rock-salt YSb in Fm-3m / GGA-PBEsol / density: 6.115 g/cm³ / mean distance to the nearest neighbour: 3.058 Å / mean distance from Y to its 6 nearest neighbours: 3.058 Å; vs experimental value: density = 5.97 g/cm³ (298 K)
CrFe3Co8 in Cm / GGA-PBEsol (remark: doubtful) / density: 9.139 g/cm³ / mean distance to the nearest neighbour: 2.438 Å / lattice constant a: 4.935 Å / lattice constant b: 7.978 Å / lattice constant c: 6.496 Å / β of the conventional cell: 101.0 °
ZnInAl10 in No. 12 / r²SCAN / density: 3.745 g/cm³ / mean distance to the nearest neighbour: 2.799 Å / lattice constant a: 8.096 Å / lattice constant b: 8.260 Å / lattice constant c: 6.304 Å / β of the conventional cell: 108.8 °
ordered Mg0.5Hg0.5S in No. 31 / r²SCAN / density: 4.949 g/cm³ / mean distance to the nearest neighbour: 2.475 Å / lattice constant a: 4.105 Å / lattice constant b: 8.159 Å / lattice constant c: 5.790 Å / mean distance from S to its 4 nearest neighbours: 2.509 Å
CuAgSb2S4 in Pmn21 / HSE / density: 5.021 g/cm³ / mean distance to the nearest neighbour: 2.396 Å / lattice constant a: 3.840 Å / lattice constant b: 6.180 Å / lattice constant c: 15.14 Å / mean distance from Cu to its 4 nearest neighbours: 2.355 Å
Cu2ZnIn2Se2S3 in No. 8 / r²SCAN / density: 5.064 g/cm³ / mean distance to the nearest neighbour: 2.365 Å / lattice constant a: 20.65 Å / lattice constant b: 3.977 Å / lattice constant c: 5.607 Å / β of the conventional cell: 105.7 °
AgTeCl2F4 in I4/mmm / r²SCAN / density: 3.433 g/cm³ / mean distance to the nearest neighbour: 2.147 Å / lattice constant a: 6.078 Å / lattice constant c: 10.01 Å / mean distance from Cl to its nearest neighbour: 2.459 Å
Sr2Sn2ZnCdSb4 in No. 8 / r²SCAN / density: 5.835 g/cm³ / mean distance to the nearest neighbour: 2.965 Å / lattice constant a: 17.46 Å / lattice constant b: 4.789 Å / lattice constant c: 7.335 Å / β of the conventional cell: 90.80 °
SnC3Si12 in No. 42 / r²SCAN / density: 3.092 g/cm³ / mean distance to the nearest neighbour: 2.138 Å / lattice constant a: 7.195 Å / lattice constant b: 7.243 Å / lattice constant c: 20.27 Å / mean distance from C to its 4 nearest neighbours: 2.028 Å
Ca5Ir3S4O8 in Amm2 / GGA-PBEsol (remark: doubtful) / density: 5.839 g/cm³ / lattice constant b: 17.82 Å / lattice constant c: 10.04 Å / mean distance from O to its nearest neighbour: 2.067 Å / mean distance from S to its nearest neighbour: 2.262 Å
SbAs3Ag4Se8 in No. 166 / r²SCAN / density: 6.635 g/cm³ / mean distance to the nearest neighbour: 2.778 Å / lattice constant a: 7.899 Å / lattice constant c: 19.59 Å / mean distance from Sb to its 6 nearest neighbours: 2.836 Å / mean distance from As to its 6 nearest neighbours: 2.751 Å
HfZr7Pt2Cu2 in No. 8 / r²SCAN / density: 9.405 g/cm³ / mean distance to the nearest neighbour: 2.842 Å / lattice constant a: 9.231 Å / lattice constant b: 9.242 Å / lattice constant c: 5.983 Å / β of the conventional cell: 112.6 °